Simulation summary

an O vacancy with 2 N in place of 2 O beside it near the interface of amorphous SiO2 on amorphous InGaZnO4 (model 2) (0.5 Å into the amorphous InGaZnO4 from interface 2) was studied in HSE06 (remark: one site in one model; involves a charge at which two N have bonded as N2 or its anion; the defect moves or rebonds away from this site; this method missed its lab check), where its isotropic N-14 hyperfine coupling of the atom with the most spin (charge state +3) equals 25.7 MHz.